First-principles data

Crystal  System  Theory  Remark  Initial-state O 1s core-level binding energy shift relative to the O average in the defect-free film [eV]  Initial-state chemical shift of the O 1s XPS binding energy from the same atom's defect-free value [eV]
underdense amorphous InGaZnO4 of density 5.24 g/cm³  O atom (bonded to 1 In and 2 Ga; 2.88 Å from the defect) at interstitial H (charge -1; as a hydroxyl; nearest metals Ga at 2.4 Å, Zn at 2.8 Å, In at 2.9 Å, Ga at 3.0 Å and Ga at 3.2 Å)  r2SCAN  not checked against measurements; a learned potential made the glass; it may ionize in a larger cell; metals trap two of the electrons, and in HSE06 such forms are almost never as stable as charge +1; includes a lasting rearrangement of the glass; without the cell's charged background, about 0.2 eV higher per unit of positive charge; with the core hole its sign may differ  -0.03  0.07